DFT results

AsO6PbSb (P312) by SevenNet-l3i5 (machine-learned potential) -> E_f -1.34 eV atom⁻¹
Bi2O5S (Aem2), Sn substituting for Bi (Sn_{Bi}) (8-fold site), 1 in every 8 substituted by PBE+D3(BJ) (remark: doubtful) -> largest on-site spin moment 0.136 Bohr magnetons
dysprosium tantalate (DyTaO4) (P2/c) by r2SCAN (remark: not the ground state) -> largest on-site spin moment 4.919 Bohr magnetons
L12 AlCu3 (Pm-3m) by PBEsol (remark: doubtful: it includes the strain energy of another functional's geometry) -> E_f -0.18 eV atom⁻¹ [experiment: AlCu3 (phase not stated): formation enthalpy -16.8 kcal/mol (298 K)]
Ta-Ag compound TaAg3 (Pm-3m), (111) facet, 4.8 Å slab by PBE -> workfunction 4.18 eV
CdZn4S5 (R3m), (11-20) surface, 7.7 Å film by r2SCAN -> E_vac − E_CBM 3.57 eV
tin magnesium zinc oxide (Sn6MgZnO8) (P1) by PBEsol -> mean bond length at the Mg site for 4-fold coordination 2.004 Å
tantalum molybdenum sulfide (TaMoS4) (P-6m2), vanadium substituting for Mo, 1 in every 4 substituted by PBE+D3(BJ) -> a 3.234 Å, length of lattice vector c 11.93 Å, average bond length at the dopant site (6 nearest neighbors) 2.369 Å, change in cell volume per atom -0.229 %
Al3As2In2P3 (R3m) by PBEsol -> direction-averaged hole mass mh (harmonic mean) 0.231 m_0, arithmetic mean of the Voigt and Reuss shear moduli 36.80 GPa, modulus of elasticity (Hill average) 94.40 GPa, second-order elastic constant C11 129.2 GPa, second-order elastic constant C12 48.06 GPa
AuCu3-type LuPd3, (111) facet, 6.9 Å slab by PBEsol -> mean density of states in a window of roughly ±0.2 eV centred on EF 0.565 states/eV per atom
lead tin bromide (PbSnBr4) (C2/m) by rev-vdW-DF2 -> E_f -1.07 eV atom⁻¹
In2GaAl2Sb5 (R3m), (11-20) surface, 6.8 Å film by PBE -> IP 4.73 eV
Mg-Sc compound Mg2Sc (P63/mmc), (10-10) facet, 11.1 Å slab by PBEsol -> calculated energy gap 0.00 eV
gamma-CuTi-type AgTi, (100) facet, 10.2 Å slab by EAM (force field) -> γ_surf 1.30 J/m²
corundum-type indium oxide, (0001) facet, 7.3 Å slab by PBEsol -> IP 6.74 eV [experiment: In2O3 (Ia-3): ionisation energy 8.15 eV]
Pb6S5Se (P-3m1) by PBE0 -> calculated widest band gap in the vicinity of the Fermi level 1.591 eV, calculated highest occupied to lowest unoccupied eigenvalue gap 1.591 eV
nickel monosilicide (NiSi) (Pmmn), Al substituting for Si (Al_{Si}), x_Al = 12.5% by PBE -> mean density of states in a window of roughly ±0.4 eV centred on EF 0.220 states/eV per atom
hafnium zirconium oxide (HfZr3O8) (Amm2), neutral Hf on the Zr site (Hf_{Zr}) (site 2 of 2), 24-site supercell by PBEsol -> calculated widest band gap in the vicinity of the Fermi level 4.177 eV, calculated highest occupied to lowest unoccupied eigenvalue gap 4.177 eV
magnesium silicon nitride (MgSiN2) (R3m), (11-20) facet, 7.7 Å slab by PBEsol -> IP 4.84 eV
CoNiB (Fmmm), (110) surface, 7.1 Å film by vdW-DF (remark: doubtful: it includes the strain energy of another functional's geometry) -> γ_surf 2.27 J/m²
Pb5Se4Te (R-3m) by LDA (remark: doubtful: it includes the strain energy of another functional's geometry) -> E_f -0.47 eV atom⁻¹
antimony sulfobromide (SbSBr) (Pnma) by PBE+D3(BJ) -> E_f -0.63 eV atom⁻¹
wurtzite CdS (P63mc), Au substituting for Cd, under -0.8% of biaxial strain in the (0001) plane, 1 in 18 by PBE0 (remark: doubtful) -> calculated widest band gap in the vicinity of the Fermi level 1.262 eV [experiment: undoped CdS (P63mc): band gap 2.42 eV (bulk)]
bismuth niobium telluride (BiNbTe4) (Pmn21) by SCAN -> mean density of states in a window of roughly ±0.4 eV centred on EF 0.423 states/eV per atom
indium gallium nitride (InGaN2) (Cm), (010) facet, 15.1 Å slab by PBEsol -> γ_surf 1.57 J/m²
vanadium rhodium cobalt germanide (V2RhCoGe2) (Pmn21) by SevenNet-l3i5 (machine-learned potential) (remark: doubtful: it relaxed to a cell whose proportions differ from the given one's by over 8%) -> V/N 13.7 Å³ per atom
Al2CNTi4 (P-3m1), (10-10) facet, 10.4 Å slab by PBEsol -> workfunction 3.80 eV
FH3Tl4, ultrathin sheet by MS2 (remark: doubtful) -> E_vac − E_CBM 3.57 eV
titanium monosilicide (TiSi) (Cmmm), Hf substituting for Ti (Hf_{Ti}), x_Hf = 25% by rev-vdW-DF2 -> mean density of states in a window of roughly ±0.4 eV centred on EF 0.615 states/eV per atom
disilicon dinitride oxide (Si2N2O), (010)-oriented film, about 8 Å thick, with arsenic in place of the outermost nitrogen by HSE06@PBE -> calculated energy gap 1.68 eV
Ga (Cmce), (010) surface, 7.6 Å film by PBEsol (remark: doubtful) -> mean density of states in a window of roughly ±0.2 eV centred on EF 0.403 states/eV per atom
palladium indium antimonide (Pd2InSb), (100)-oriented film, ~8 Å thick, indexed on the ordered crystal's axes, outermost In replaced by Au by r2SCAN -> workfunction 5.02 eV